Crystal, Case, Functional, Remark, Wave number (harmonic) [cm⁻¹]
H-passivated Si(100)-2×1 surface made up of H–Si–Si–H dimers, "band of the twist of CH2 bonded to C and N (one mode per cell) at the reacting site after the step Si-H* + Hf(NEtMe)4 → Si-NEtMe* + HfH(NEtMe)3, cell area 1.2 nm²", rev-vdW-DF2, the product may have lower forms, 1295
amorphous SiO₂ with a surface OH density of 4.1 nm⁻², "band of the bend of OH bonded to Si (mixed with the Si-O stretch of OH bonded to Si; one mode per cell) at the reacting site after the step O-H* + O-SiCl3* → (O)2SiCl2* + HCl (earlier: SiCl4 binds at O-H and loses Cl as HCl), cell area 1.5 nm²", rev-vdW-DF2, "such values missed their lab check in r2SCAN+rVV10; one small patch, and a learned potential made the glass; the product may have lower forms", 912